DFT results

a (010)-oriented Nb1 W1 surface (Cmmm, #65) (t_film = 9.0 Å) was studied in DFT (PBE), where its near-Fermi-level density of states (DOS, window half-width ≈ 0.2 eV) equals 0.856 states/eV per atom. Within DFT (PBEsol), the Asᵢ⁰ defect in As6 Ga5 In1 (Pmm2, #25) (24-site supercell) is found to have a largest displacement of a host atom of 1.325 Å.